DFT results

r2SCAN predicts that Na3TaSe4 (space group #121) has a static permittivity of 6.